Crystal & Space group & Theory & C44 [GPa] \\
\hline
ordered W0.5Mo0.5N & P3m1 & MACE-MPA-0 (machine-learned potential) & 41.09 \\